Simulation summary

Formula & System & Theory & Remark & Equilibrium defect charge at EF − EV = 0, referenced to the 4H-SiC valence band [e] & q at EF = E_CBM (4H-SiC) [e] \\
\hline
C substituting for Si close to the interface of SiO2 with the polar 4H-SiC surfaces & SiO2/4H-SiC interface #2 (C-face, (000-1)), 2.3 Å on the amorphous SiO2 side, bonded to 4 O & HSE06 hybrid DFT & one site in one model; shallow levels aren't counted; includes a wider rearrangement of the stack; involves a charge that breaks a bond of the interface's own & 0.00 & -2 \\